Within PBEsol+D3(BJ), SnAgSiAs3 (P1) (remark: doubtful: it includes the strain energy of another functional's geometry) is found to have a formation enthalpy of 0.08 eV per atom.

Ga4Ag4Se3S5 (P1) was studied in LAK (remark: doubtful: it includes the strain energy of another functional's geometry), where its formation enthalpy equals -0.68 eV per atom.

MnIr2Te6 (C2/m) was studied in HSE06 hybrid DFT (remark: doubtful: it includes the strain energy of another functional's geometry), where its formation enthalpy equals -0.37 eV per atom.

Within SevenNet-0 (machine-learned potential), CsO3Cl (R3m) is found to have a formation enthalpy of -0.80 eV per atom. Experimentally, it has a formation enthalpy of -395.8 kJ/mol (single crystal, 298 K).